DFT results

According to RPBE, a sheet of GaInS2 (-1% biaxial strain in its plane) has a mean electron effective mass of 0.24 m_e.
According to GGA-PBE, Ta2ScLuO8 (P2) (+2.25% uniaxial strain along [001], other dimensions held) (remark: doubtful) has a mean electron effective mass of 2.48 m_e.
According to GGA-PBE, Ti3SrBa2O9 (P4mm) has a mean electron effective mass of 0.64 m_e.
According to revTPSS, AlGa2LuO6 (R3) has a mean electron effective mass of 0.29 m_e.